Task: estimate the r2SCAN result for the (211) surface of NdFeRu (space group Imma).
Answer: surface formation energy 1.50 J/m^2

Task: estimate the r2SCAN result for the cubic Fe3Cu (111) surface (space group #221).
Answer: surface formation energy 2.20 J/m^2